Crystal	Symmetry	System	Theory	Remark	Result
Sc8C2O(110)	C2/m	5.6-Å-thick slab	LDA	doubtful: it includes the strain energy of another functional's geometry	E_surf 1.6 J/m2
ZnIn5Te8	C2	neutral Te vacancy defect (VTe) (site 2 of 4), 28-site supercell, all Δμ = 0 relative to the elemental phases	LDA	doubtful: it includes the strain energy of another functional's geometry	formation energy 1.1 eV
PtSeTe	P3m1	neutral Te vacancy defect (VTe) (site 1 of 5), 45-site supercell, all Δμ = 0 relative to the elemental phases	rVV10	-	formation energy 1.7 eV
Sc2CuGa2(010)	C2/m	6.2-Å-thick slab	r²SCAN	-	E_surf 1.7 J/m2
Ir4Ni(100)	I4/m	14.9-Å-thick slab	HSE06	-	density of states within about 0.2 eV of the Fermi energy 0.897 states/eV per atom
Ba2Pt6GeAs	R-3m	-	HISS	-	density of states within about 0.2 eV of the Fermi energy 0.335 states/eV per atom
Ba4Ti3O10	Fmm2	substitutional Zr on the Ti site (ZrTi) (site 1 of 2), 1 in every 6 substituted	HSE06	-	a-axis length 5.723 Å; lattice parameter b 29.25 Å; c 5.744 Å; average distance from the impurity site to the 6 nearest atoms 2.091 Å; lattice volume change on a per-atom basis 1.794 %
Zr4AuGaN2	P-6m2	-	PET-OMAD-S (machine-learned potential)	-	cell volume per atom 16 Å³/atom
Ca3CuN2S	P4/mmm	-	HSE06	-	density of states within about 0.4 eV of the Fermi energy 0.188 states/eV per atom; spin polarization near the Fermi level -99.52 %; largest atomic spin magnetic moment 0.356 μB
Nb5Al	C2/m	substitutional Cd on the Al site (CdAl), 1 in every 4 substituted	mBEEF	-	density of states within about 0.4 eV of the Fermi energy 0.913 states/eV per atom
FePO4	P-1	neutral H interstitial (H_i), 36-atom supercell	r²SCAN	-	greatest distance moved by any host atom 0.197 Å
YTeBr	Pmmn	two-dimensional structure, 2L	LDA	-	ionization potential (IP) 5.7 eV